Calculated properties

Formula	Theory	Calculated band gap [eV]
cubic antiperovskite Mg₃NAs	LDA	1.59